We ran r²SCAN on Ni3Sn4 in C2/m (+4.5% shear strain between [001] and [010]) and found that its avg. NN distance rNN is 2.567 Å, its d_min(Ni–first shell) is 2.534 Å and its maximum first-shell bond length around nickel is 2.748 Å.
We ran r²SCAN on LiPtPd2 in P4/mmm, No. 123 (fixed MgPtPd2 cell) and found that its avg. NN distance rNN is 2.772 Å and its mean Li-site bond distance (CN = 12) is 2.779 Å.
When YCu2O4 in I4_1/a, No. 88 (+3% biaxial (001) strain at constant perpendicular cell length) is calculated with r²SCAN, the avg. NN distance rNN is 1.979 Å, the d_min(Cu–first shell) is 1.905 Å and the maximum first-shell bond length around copper is 1.917 Å.
We ran r2SCAN+rVV10 on ZrPt3Se5Te3 in P3m1, No. 156 (shear strain of +2.25% between the [11-20] and [1-100] directions) and found that its avg. NN distance rNN is 2.627 Å, its d_min(Se–first shell) is 2.526 Å and its maximum first-shell bond length around selenium is 2.574 Å.
When Sr2TiPbO6 in R3, No. 146 (fixed Sr2ZrPbO6 cell) is calculated with PBEsol, the avg. NN distance rNN is 2.126 Å and the mean Ti-site bond distance (CN = 6) is 2.003 Å.
When ZrTaPt8 in Cmmm, No. 65 (fixed ZrTaAu8 cell) is calculated with r²SCAN, the avg. NN distance rNN is 2.845 Å and the mean Pt-site bond distance (CN = 12) is 2.950 Å.
We ran r2SCAN+D3(BJ) on Pt2PdSe6 in P-31m, No. 162 (shear strain of +0.75% between the [11-20] and [1-100] directions) and found that its avg. NN distance rNN is 2.511 Å, its d_min(Pt–first shell) is 2.508 Å and its maximum first-shell bond length around platinum is 2.513 Å.
We ran r²SCAN on C3Si7 in Cm, No. 8 (+2.4% biaxial (001) strain at constant perpendicular cell length) and found that its avg. NN distance rNN is 2.018 Å, its d_min(C–first shell) is 1.903 Å and its maximum first-shell bond length around carbon is 2.054 Å.
When Sc2TaC2 in C2/c, No. 15 (-3% biaxial (001) strain at constant perpendicular cell length) is calculated with r²SCAN, the avg. NN distance rNN is 2.153 Å, the d_min(C–first shell) is 2.070 Å and the maximum first-shell bond length around carbon is 2.316 Å.
When WMo2Te6 in C2/m, No. 12 (+2.4% biaxial (001) strain at constant perpendicular cell length) is calculated with r2SCAN+rVV10, the avg. NN distance rNN is 2.687 Å, the d_min(Mo–first shell) is 2.593 Å and the maximum first-shell bond length around molybdenum is 3.149 Å.
When orthorhombic silicon(IV) selenide (+3% biaxial (001) strain at constant perpendicular cell length) is calculated with r2SCAN+D3(BJ), the avg. NN distance rNN is 2.282 Å, the d_min(Si–first shell) is 2.282 Å and the maximum first-shell bond length around silicon is 2.282 Å.
When L12 PdCu3 in Pm-3m (-3% uniaxial strain along [111], other dimensions held) is calculated with r²SCAN, the avg. NN distance rNN is 2.548 Å, the d_min(Pd–first shell) is 2.548 Å and the maximum first-shell bond length around palladium is 2.600 Å.
We ran PBEsol on Co2Pt in C2/m (spins 90° spiral) and found that its avg. NN distance rNN is 2.468 Å.
When Ba6Zn2HgIn3 in Immm, No. 71 (shear strain of +2.25% between the [010] and [100] directions) is calculated with r²SCAN, the avg. NN distance rNN is 3.592 Å, the d_min(In–first shell) is 3.593 Å and the maximum first-shell bond length around indium is 3.673 Å.
We ran r²SCAN on Ni3In in P63/mmc (-2.4% uniaxial strain along [0001], other dimensions held) and found that its avg. NN distance rNN is 2.506 Å, its d_min(Ni–first shell) is 2.471 Å and its maximum first-shell bond length around nickel is 2.817 Å.
We ran r²SCAN on TaMo2S4 in C2/m, No. 12 (fixed VMo2S4 cell) and found that its avg. NN distance rNN is 2.413 Å and its mean Ta-site bond distance (CN = 6) is 2.473 Å.